Calculated properties

With TASK, we obtain for N_O point defect close to the interface of amorphous HfO$_{2}$ on amorphous In$_{3}$GaZn$_{2}$O$_{8}$ (6.4 Å into the amorphous In3GaZn2O8 from interface 1) (remark: one site in one model; the glass itself may hold the carrier; includes a wider rearrangement of the stack; its depth differs with its charge; the same calculation in HSE06 missed its lab check) a +5/+4 CTL referenced to the VBM of amorphous In$_{3}$GaZn$_{2}$O$_{8}$ of 0.29 eV and a +4/+2 CTL referenced to the VBM of amorphous In$_{3}$GaZn$_{2}$O$_{8}$ of 0.32 eV.

Calculations on O-site N adjacent to O-site N in monoclinic InGaZnO$_{4}$ (IGZO) [P2/m] (Ga and Zn ordered in rows, charge +2, spin 1, on the O site with 2 Ga and 2 Zn at a mean 1.99 Å and the O site with 3 In and 1 Zn at a mean 2.12 Å, about C1 symmetry, nucleus: N with 1 N at 1.29 Å, 1 Zn at 2.01 Å and 1 In at 2.22 Å, part of the defect and with the most spin) with HSE (remark: the ground state is unsure) yield a ¹⁴N principal hyperfine coupling constant (smallest in magnitude) of -9.15 MHz, a ¹⁴N principal hyperfine coupling constant (middle by magnitude) of 20.9 MHz, an A(¹⁴N) principal value (largest in magnitude) of 40.3 MHz and a core polarisation term of the ¹⁴N isotropic HFCC of -25.7 MHz.

With r²SCAN, we obtain for Cu on Si's site at the Frank partial of interstitial type in Si [Fd-3m] (Burgers vector 1/3⟨111⟩, line along ⟨110⟩, fault plane (111), core structure: 5/7 ring, with every atom fourfold, one defect per 15.4 Å of line) a d$_{NN}$(Cu), bulk, q = -1 of 2.28 Å and a Löwdin atomic charge on Cu in the bulk (q = -1) of 0.78 e.

With r²SCAN, we obtain for an In atom (bonded to 6 O; 3.36 Å from the defect) at an O vacancy (charge +2; the missing O was bonded to 1 In, 1 Ga and 1 Zn; nearest metals Ga at 1.8 Å, Zn at 2.1 Å, In at 2.4 Å, Zn at 3.3 Å and In at 3.4 Å) in In-Ga-Zn oxide (amorphous, 5:1:3 metal atomic ratio) (remark: not checked against measurements; a learned potential made the glass; without the cell's charged background, about 0.2 eV higher per unit of positive charge; with the core hole its sign may differ) an In 1s binding energy shift without final-state effects, relative to the In average in the defect-free film of -0.32 eV and an In 1s binding energy shift in the initial-state approximation, relative to the same atom without the defect of -0.07 eV.

With r²SCAN with a full core hole, we obtain for an O atom (neighbours Ga at 1.85 Å (which has 4 O), Ga at 1.87 Å (4 O), Ga at 1.97 Å (5 O)) (the lower in binding energy of 2 such) in amorphous GaZnO_x (Ga/Zn = 2/1) (defect-free, quenched sample 3, 1 eV broadening, energy scale calibrated to ZnO's measured peak) (remark: not checked against measurements; a learned potential made the glass) a cross section at the 1st of 2 maxima in the O K-edge NEXAFS spectrum of 1.04 Mb and a cross section at the 2nd of 2 maxima in the O K-edge NEXAFS of 1.11 Mb.

Calculations on an O atom (neighbours Ga at 1.95 Å (which has 5 O), In at 2.11 Å (6 O), In at 2.22 Å (6 O), In at 2.26 Å (6 O); 2.74 Å from the defect) at interstitial H (charge -1; as H on metal; nearest metals In at 1.9 Å, In at 1.9 Å, Ga at 2.6 Å, In at 3.2 Å and Ga at 3.3 Å) in amorphous InGaO_x (In/Ga = 2/1) with r²SCAN (remark: such values missed their lab check; a learned potential made the glass; usually not the lowest form at this charge; includes a lasting rearrangement of the glass; the sign means little, as η is near 1) yield a C_Q (e²qQ/h) of ¹⁷O of 1.89 MHz and an EFG tensor asymmetry of 0.98.

With HSE06 on r²SCAN geometries, we obtain for an O atom (bonded to 2 Ga and 1 Zn; 2.92 Å from the defect) at an O vacancy (charge 0; the missing O was bonded to 3 Ga; nearest metals Ga at 1.5 Å, Ga at 1.9 Å, Ga at 2.1 Å, Zn at 3.2 Å and Zn at 3.6 Å) in amorphous GaZnO_x (Ga/Zn = 1/1) (remark: such values missed their lab check; a learned potential made the glass; includes a lasting rearrangement of the glass) a C_Q (e²qQ/h) of ¹⁷O of 5.46 MHz.

With HISS, we obtain for a vacancy of O in ceria (CeO2) [Fm-3m] (net spin 1 μB at charge +1 and 2 μB at charge 0) (remark: from an extrapolated curve; such barriers missed their lab check, and real ones can be far lower) a classical activation energy for electron capture at charge +1, from the CC diagram of 0.02 eV and a classical barrier for hole capture at charge state 0 (configuration-coordinate diagram) of 1.10 eV.

Calculations on CH$_{2}$OH on acac-precovered Ru(10$\bar{1}$5) (1.8 acac/nm²) (1.69 nm² cell, acac: acetylacetonate) with optB88-vdW//rev-vdW-DF2 (remark: the same calculation in rev-vdW-DF2 missed its lab check on clean surfaces) yield a formation energy taking CH$_{4}$(g), H$_{2}$O(g) and H$_{2}$(g) as reference states of 0.10 eV.

Calculations on interstitial Ru in WO3 [P21/c] with DD-RSH-CAM yield a shortest Ru–O bond length, q = +6 of 1.84 Å, a shortest Ru–O bond length, q = +5 of 1.92 Å, a shortest Ru–O bond length, q = +4 of 1.91 Å, a shortest Ru–O bond length, q = +3 of 1.95 Å, a shortest Ru–O bond length, q = +2 of 2.01 Å and a shortest Ru–O bond length, q = +1 of 2.00 Å.

With HSE06 ΔSCF on r²SCAN geometries, we obtain for Cu on In's site in zinc-blende InP [F-43m] (charge -2, atom: P with 1 Cu at 2.30 Å and 3 In at 2.53 to 2.54 Å, 2.3 Å from the defect) (remark: such values missed their lab check, which had only other elements; one k-point can split like atoms by about 0.3 eV) a ΔE$_{B}$(P 2p) relative to the perfect crystal of -0.78 eV.

With r²SCAN ΔSCF on r²SCAN+rVV10 geometries, we obtain for a C atom (in a molecule with no bond to the surface; bonded to 2 H and 2 C; 2.4 Å above the adsorbate-free surface's top heavy atom) of intact adsorbed Ru(EtCp)2 on amorphous Si$_{3}$N$_{4}$ (NH$_{2}$: 4.3 nm⁻², NH: 4.3 nm⁻²) (coverage 0.86 per nm²) (remark: not checked against measurements; one small patch, and a learned potential made the glass; the surface is metastable, as it has a lower form) a core-level C 1s binding-energy shift (relative to C bonded to 2 H and 2 C in gaseous Ru(EtCp)2) of -0.89 eV, an initial-state part of the C 1s shift (relative to C bonded to 2 H and 2 C in gaseous Ru(EtCp)2) of -0.11 eV and a final-state (screening) part of the C 1s shift (relative to C bonded to 2 H and 2 C in gaseous Ru(EtCp)2) of -0.78 eV.

With binary-encounter-Bethe (BEB) theory on Hartree-Fock orbitals with an ωB97M-V threshold, we obtain for gaseous Cr(OAc)3 (name: tris(acetato)chromium) (remark: not checked against measurements) a total electron-impact ionization cross section Q$_{ion}$(10 eV) of 0.00704 Å², a total electron-impact ionization cross section Q$_{ion}$(12 eV) of 0.0602 Å², a total electron-impact ionization cross section Q$_{ion}$(15 eV) of 0.827 Å², a total electron-impact ionization cross section Q$_{ion}$(20 eV) of 4.46 Å², a total electron-impact ionization cross section Q$_{ion}$(30 eV) of 11.7 Å² and a total electron-impact ionization cross section Q$_{ion}$(50 eV) of 18.9 Å².

With RPBE//rev-vdW-DF2, we obtain for the reaction Co(CH2CHCH2)(CO)3* → Co(CO)3* + CH2CHCH2* on Si-terminated CoSi2(111) precovered with 5.4 CH3 per nm² (1.49 nm² cell) (remark: the surface itself rearranges; the barrier may be far too high, as the path may not begin at the reactant's lowest pose; a lower path may have been missed; the reactant is unbound in this method, so this means little) a barrier height from the adsorbed reactant to the transition state of 1.37 eV.

With r²SCAN+rVV10, we obtain for the band of the antisymmetric Ru-O stretch of O bonded to three Cu and Ru (mixed with the symmetric Cu-O stretch of O bonded to three Cu; antisymmetric Cu-O stretch of O bonded to three Cu and Ru; one mode per cell) at the reacting site after the step RuO4 → RuO3* + O* on clean Cu(111) surface (0.9 nm² cell) (remark: not checked against measurements; the product may have lower forms) an IR intensity per cell from the dynamic dipole normal to the surface of 0.9 km/mol.

Calculations on N on Se's site next to a vacancy of Se in zinc-blende ZnSe [F-43m] (charge +1) with r²SCAN yield a Bader atomic charge at a single Zn site (distance to defect centre: 1.6 Å) of 0.89 e, a Zn Bader charge (mean of 2 atoms, 2.8 Å from defect centre) of 0.93 e, a Bader atomic charge at a single Se site (distance to defect centre: 3.3 Å) of -0.82 e, a Zn Bader charge (mean of 2 atoms, 3.7 Å from defect centre) of 0.77 e, a Bader atomic charge at a single Zn site (distance to defect centre: 3.9 Å) of 0.90 e and a Se Bader charge (mean of 2 atoms, 4.4 Å from defect centre) of -0.81 e.

With harmonic transition-state theory on r²SCAN+rVV10//rev-vdW-DF2, we obtain for the reaction Si3H8* → SiH3SiH2* + SiH3* on Si-terminated IrSi(011) (axes b < a < c) precovered with 5.1 F per nm² (1.57 nm² cell) (remark: the same calculation in rev-vdW-DF2 missed its lab check on clean surfaces' barriers; the surface itself rearranges; any barrier to entering the layer is left out; only an estimate, as no saddle converged; further bonds break past the saddle) a decadic logarithm of the reactive sticking coefficient at 300 °C in the absence of blocking by the layer of 0.0.

Calculations on a vacancy on an O site near the interface of SiO$_{2}$ with polar-face 4H-SiC (structure model 3) (0.6 Å into the amorphous SiO2 from interface 1, the Si face, (0001), of 4H-SiC against SiO2, total charge 0, reaction: Si-Si + H2 → Si-H + H-Si) with r²SCAN + transition-state theory with a kT/h prefactor (remark: one path at one site in one model; not checked against measurements) yield a log10(k$_{f}$/s⁻¹) with zero-point energy correction at 125 °C of -21.0, a log10(k$_{f}$/s⁻¹) with zero-point energy correction at 400 °C of -6.9, a base-10 logarithm of the reverse rate constant (s⁻¹) including zero-point energy at 125 °C of -1.7 and a base-10 logarithm of the reverse rate constant (s⁻¹) including zero-point energy at 400 °C of 4.5.

Calculations on H$_{2}$* → 2 H* on the (110) facet of Mo$_{3}$Si, Si-terminated and precovered with 8.9 Si per nm² (1.35 nm² cell) with RPBE//rev-vdW-DF2 (remark: not checked against measurements) yield an energy of reaction with all species adsorbed separately of -0.70 eV.

Calculations on O interstitial near the amorphous Al$_{2}$O$_{3}$/amorphous InGa$_{3}$Zn$_{2}$O$_{8}$ interface (6.9 Å into the amorphous InGa3Zn2O8 from interface 2, bonded to 2 O at charge +2, bonded to 1 Ga + 2 In at charge -2) with HSE (remark: one site in one model; a metastable level; includes a wider rearrangement of the stack; the defect moves or rebonds away from this site; not converged with the cell's size; its depth differs with its charge; this method missed its lab check; includes rebonding) yield a vertical charge transition level above the VBM of amorphous InGa$_{3}$Zn$_{2}$O$_{8}$ (charge -1 → -2) of 2.89 eV, an energy gained by relaxing the defect in charge state -2 from the geometry of charge state -1 of 1.55 eV, a vertical charge transition level above the VBM of amorphous InGa$_{3}$Zn$_{2}$O$_{8}$ (charge -2 → -1) of 0.29 eV, an energy gained by relaxing the defect in charge state -1 from the geometry of charge state -2 of 1.05 eV and a mass-weighted distortion ΔQ (-1/-2) of 7.4 amu^½ Å.

With r²SCAN ΔSCF on r²SCAN+rVV10 geometries, we obtain for a surface Ga atom (bonded to 3 N, and to C of the adsorbate; level with the adsorbate-free surface's top heavy atom; one of 2 alike) beside intact adsorbed MgCp2 on clean GaN(10$\bar{1}$0) slab (coverage 1.01 per nm²) (remark: its lab check passed, but had no case like this; partly dissociated, with a bond stretched by over 18%) a Ga 2p3/2 chemical shift referenced to the substrate's own Ga 2p3/2 line of 0.16 eV, a Ga 2p3/2 XPS shift due to initial-state effects, measured from the substrate's own peak of 0.24 eV and a core-hole screening contribution to the Ga 2p3/2 BE shift relative to the substrate signal of -0.08 eV.

Calculations on an In atom (bonded to 6 O; 2.20 Å from the defect) at an O vacancy (charge +2; the missing O was bonded to 2 In and 2 Zn; nearest metals In at 2.2 Å, Zn at 2.2 Å, In at 2.3 Å, Zn at 2.8 Å and Zn at 3.4 Å) in amorphous InZnO_x (In/Zn = 1/2) with HSE06 on r²SCAN geometries (remark: such values missed their lab check, which had only other elements; a learned potential made the glass) yield a ¹¹⁵In NQCC (C_Q) of 177 MHz.

Calculations on cleavage on the (111) plane of RuTi [Pm-3m] (cut between atomic planes 0.89 Å apart, with Ti outermost on one side and Ru on the other) with RPBE on rescaled r²SCAN geometries (remark: not checked against measurements; may be of another magnetic state) yield a Griffith work of fracture after relaxation in a 1×1 in-plane cell (both fracture surfaces together) of 5.28 J m⁻², a rigid W$_{sep}$ (both faces together, unrelaxed) of 5.67 J m⁻² and an ideal cleavage strength (rigid separation, estimated at the opening where the r2SCAN stress peaks) of 33.3 GPa.

Calculations on a shorted capacitor of wurtzite Al0.67Sc0.33N (0001) on Al(111) and under Ru(0001) (8 cation planes thick, ordered alloy with zigzag chains of the rarer cation, fcc Al and hcp Ru strained to fit the film, abrupt single-domain model, polarized away from the top interface) with PBEsol on r²SCAN+rVV10 geometries (remark: the same calculation in HSE06 missed its lab check) yield a Φ$_{n}$ (P pointing away from the interface) of 1.05 eV, an n-type Schottky barrier with polarisation pointing towards the interface of 0.76 eV, an E$_{F}$ − E$_{V}$ at the interface that the polarisation points away from of 1.67 eV and a p-type Schottky barrier with polarisation pointing towards the interface of 1.96 eV.

Calculations on one P atom captured by the N monovacancy in hexagonal TaN (tantalum nitride) [P$\bar{6}$m2] (P next to 6 Ta and 8 N) with r²SCAN yield a d$_{min}$(P-Ta) of 2.33 Å, a d$_{min}$(P-N) of 2.93 Å and a d(P–V_N) with the vacancy at the nearest ideal N site of 0.00 Å.

With r²SCAN+rVV10, we obtain for InMe3 adsorbed on bare amorphous HfO2 (coverage 0.84 per nm², intact) (remark: one small patch, and a learned potential made the glass; at best metastable, as a reacted form is lower in r2SCAN+rVV10) a sum of the net atomic Bader charges over the adsorbate of 0.08 e and an adsorption-induced change in vacuum level, ΔE$_{vac}$ of -0.39 eV.

Calculations on Y/Al co-doped CaTiO$_{3}$ perovskite (2 Y replacing Ca and 2 Al replacing Ti per 8 f.u.) (one quasi-random cell, stress-free, space group P1, pseudocubic axes a ≤ b ≤ c) with DFT-LDA (remark: the same calculation in r2SCAN+rVV10 missed its lab check; the perovskite cell's tilts and polarity may come from its cation order; the cell is polar, so this may be a frozen ferroelectric's response) yield a soft-mode fraction of the ionic dielectric constant along b of 0.21.

With ωB97X-D3(BJ), we obtain for gaseous W(CO)5(NMe3)⁺ (doublet, cation of: pentacarbonyl(trimethylamine)tungsten) a highest CO ligand spin population (Hirshfeld) of 0.13 and a Hirshfeld α−β population on the NMe3 ligand of 0.04.

With r²SCAN with semicore states, we obtain for a Zn atom (bonded to 4 O at 1.92 to 2.07 Å) in amorphous In-Zn oxide (In:Zn = 1:1) (defect-free, quenched sample 5) (remark: such values missed their lab check; a learned potential made the glass; the sign means little, as η is near 1) a nuclear quadrupole coupling constant C_Q of ⁶⁷Zn of -18.1 MHz.

Calculations on C2H4 adsorbed on Al-terminated D023-ZrAl3(110) with optB88-vdW//rev-vdW-DF2 (remark: the same calculation in rev-vdW-DF2 missed its lab check) yield an adsorption energy E$_{ads}$ (negative = bound) of -1.08 eV and a formation energy with CH$_{4}$(g) and H$_{2}$(g) as reference states of 1.24 eV.

Calculations on the gas-phase dissociative electron attachment e⁻ + SbH2(OtBu) → SbH(OtBu) + H⁻ with ωB97M-V//ωB97X-D3(BJ) (remark: not checked against measurements) yield a thermochemical reaction threshold ΔE(0 K) of 1.92 eV.

Calculations on O-site N adjacent to O-site N in HfZrO$_{4}$ (HZO) [Pc] (polar orthorhombic phase, Hf and Zr in alternate (001) planes, charge -1, spin 1/2, on the O site with 2 Hf and 1 Zr at a mean 2.11 Å and the O site with 2 Hf and 2 Zr at a mean 2.19 Å, about C1 symmetry, nucleus: N with 2 Hf at 2.10 to 2.17 Å and 1 Zr at 2.21 Å, part of the defect and with the most spin) with HSE (remark: this charge is never the stable one) yield an isotropic part of the nitrogen-14 hyperfine tensor of 19.2 MHz, a ¹⁴N anisotropic hyperfine constant b (A∥ = a + 2b) of 36.1 MHz, a ¹⁴N quadrupole coupling constant e²qQ/h of 5.90 MHz, an asymmetry parameter of the electric-field-gradient (EFG) tensor of 0.14, an atomic spin population (Voronoi partitioning) of 0.818 electrons and a s-orbital spin population in the atom's PAW sphere of 0.017 electrons.